Compound & Space group & System & Functional & Result \\
\hline
orthorhombic Fe6Al3VSi2 & #65 & uniaxially strained by +1.6% along [001] & SCAN+rVV10 & calculated band gap Eg 0.00 eV \\
ScZrAl & P4/nmm & - & PBEsol & ΔHf -0.31 eV per atom \\
tetragonal V5RuGa2 & #115 & - & PBEsol & elastic stiffness c33 386.9 GPa; elastic stiffness c44 79.95 GPa; Poisson's ratio νH in the Hill approximation 0.308; isotropic aggregate VP 6.461 km s⁻¹; polycrystalline transverse sound velocity 3.400 km s⁻¹; Debye temperature from elastic wave velocities 480.5 K \\
cubic MgScPtZn & #216 & - & PET-MAD-S 1.6 (machine-learned potential) & isotropic aggregate VP 4.303 km s⁻¹; polycrystalline transverse sound velocity 2.220 km s⁻¹; Debye temperature from elastic wave velocities 288.5 K \\
monoclinic NaAgNb6O16 & #5 & - & EV93 & relative permittivity εr (electronic contribution, averaged over directions) 5.698; directionally averaged long-wavelength refractive index 2.387 \\
TiAg2 & P6/mmm & - & PBEsol+SOC & calculated band gap Eg 0.00 eV \\
monoclinic Na2YBiTe3Se & #6 & biaxially strained by -1% in the (010) plane & r2SCAN & V/N 30.5 A^3/atom \\
orthorhombic CaMg3C8 & #71 & - & r2SCAN & directionally averaged hole effective mass (harmonic mean) 1.402 m₀; highest Γ-point phonon frequency of the simulation cell 2005 cm⁻¹ \\